Simulation summary

SCAN+rVV10 gives Ba2SbNbO6 [C2/m] a calculated energy band gap of 1.5 eV. rVV10 predicts that SiSSe [#12] has a calculated energy band gap of 1.8 eV. HSE06 hybrid DFT predicts that SnPb$_{3}$S$_{3}$Se [#160] has a calculated energy band gap of 0.5 eV. r2SCAN+D3(BJ)-ATM predicts that RbLiMoO$_{4}$ [#82] has a calculated energy band gap of 5.0 eV. GGA-PBEsol predicts that Pd$_{3}$Pt$_{5}$Ag [#44] has a calculated energy band gap of 0.0 eV. rVV10 gives Ca$_{2}$Ag$_{3}$Au$_{3}$Ga$_{4}$ [#44] a calculated energy band gap of 0.0 eV. GGA-PBEsol gives MoAs$_{2}$ [#187] (constrained to the CrAs$_{2}$ lattice) a calculated energy band gap of 0.0 eV. Experiment gives unstrained MoAs2 (C2/m) a band gap of 0 eV (a metal, no gap). evGW@r2SCAN gives Sr$_{2}$NCl [#194] (constrained to the Ca$_{2}$NCl lattice) a calculated energy band gap of 3.1 eV. HSE06 hybrid DFT predicts that CaOsO$_{4}$ [#88] has a calculated energy band gap of 1.9 eV. HSE06 hybrid DFT predicts that ordered Sn$_{0.5}$Ge$_{0.5}$Se$_{2}$ [#5] has a calculated energy band gap of 2.5 eV. HSE06 hybrid DFT predicts that LiTaRuGe [#216] has a calculated energy band gap of 1.3 eV. LAK predicts that MgHg$_{5}$Se$_{4}$Te$_{2}$ [#156] (under biaxial strain of +2% in the (0001) plane, other dimensions fixed) has a calculated energy band gap of 0.0 eV. N12 gives ordered CuSn$_{0.5}$Si$_{0.5}$O$_{3}$ [#25] (remark: not the ground state; doubtful: the gap is so narrow that the bands may be crossed or inverted) a calculated energy band gap of 0.0 eV. HSE06 hybrid DFT predicts that ordered Ta$_{0.5}$Nb$_{0.5}$VO$_{5}$ [#38] has a calculated energy band gap of 3.0 eV. HSE06 hybrid DFT gives ordered Ge$_{0.25}$Si$_{0.75}$ [#122] (uniaxial strain ε = +3% along [100]) a calculated energy band gap of 0.9 eV. HSE06 hybrid DFT predicts that TiNbZn$_{2}$ [#123] (uniaxial strain ε = -1% along [100]) has a calculated energy band gap of 0.0 eV.